a-InGaZnO4 obtained at a quenching rate of 3 K ps⁻¹, O atom (neighbours Ga at 1.81 Å (which has 4 O), Ga at 1.84 Å (4 O), In at 2.21 Å (6 O); H at 2.24 Å; 2.24 Å from the defect) at an O vacancy holding two H (charge 0; as two H on metals; the missing O was bonded to 2 In and 1 Zn; nearest metals In at 2.0 Å, In at 2.1 Å, Zn at 2.2 Å, Ga at 2.9 Å and Zn at 3.3 Å)
functional: r2SCAN ΔSCF
remark: not checked against measurements; a learned potential made the glass
O 1s core-level shift (CLS) from the mean O binding energy in the pristine film: -0.06 eV